O vacancy near the interface of SiO2 on the polar faces of Al0.25Ga0.75N, 1.0 Å into the amorphous SiO2 from interface 1, the metal face, (0001), of Al0.25Ga0.75N against SiO2, at a site bonded to 1 Al + 1 Si, Fermi level at the VBM of Al0.25Ga0.75N, against O2 molecules by HISS (remark: one site in one model; not checked against measurements) → defect formation energy E_f for q = +1 3.74 eV, defect formation energy E_f for q = 0 6.10 eV, defect formation energy E_f for q = -2 15.04 eV
bare α-Al2O3(1-102), etch step *OH + *OH → *O + H2O(g) (H2O forming from OH and a neighbouring OH; once the site has reacted with 2 HF), 1.22 nm² cell by RPBE//r2SCAN+rVV10 (remark: not checked against measurements; the initial surface may have a lower form) → net energy change of the reaction ending in isolated products 2.80 eV
hafnon (HfSiO4), Sb_{Hf} center, q = -2, S = 1/2, near-D2d symmetry by r2SCAN on HSE06 geometries (remark: this charge is never the stable one) → total spin population on the Hf atoms 0.09 electrons, total spin population on the O atoms 0.43 electrons, total spin population on the Sb atoms 0.45 electrons, total spin population on the Si atoms 0.03 electrons
bromellite (BeO), V_{Be}–F_{O}, most favourable atomic arrangement for each defect charge by DD-r2SCAN (remark: not checked against measurements) → trace of the relaxation volume tensor for q = -1, EF at the VBM 3.3 Å3, relaxation volume at charge -1, Fermi level at the bottom of the conduction band -4.8 Å3, slope of defect formation energy vs. (001) biaxial tensile strain, charge state -1, Fermi level at VBM -142 meV/%, dE_f/dε for uniaxial stress ∥ [100] (ε > 0 in tension, q = -1, EF = E_VBM, min. over orientations) -58 meV/%, max. dE_f/dε over orientations (uniaxial stress ∥ [100], tensile ε > 0, q = -1, EF = E_VBM) -51 meV/%